First-principles data

Within r2SCAN+rVV10//rev-vdW-DF2, the reaction MoF6* + B* → MoF5* + BF* on the Mo(111) surface (remark: the same calculation in rev-vdW-DF2 missed its lab check; the path may rise further; only an estimate, as no saddle converged) is found to have an ETS − EIS, with the reactants adsorbed separately as the initial state of 0.46 eV.
Within optB88-vdW//rev-vdW-DF2, the reaction CH2CHC(C)O* + O* → CHCHC(C)O* + OH* on the Ru(10-15) surface (remark: the same calculation in rev-vdW-DF2 missed its lab check) is found to have an ETS − EIS, with the reactants adsorbed separately as the initial state of 1.80 eV.
the reaction CH3NC(CH3)NCH2* + O* → CH3NC(CH3)NCH* + OH* on the Rh(111) surface was studied in rev-vdW-DF2 (remark: this method missed its lab check), where its ETS − EIS, with the reactants adsorbed separately as the initial state equals 1.42 eV.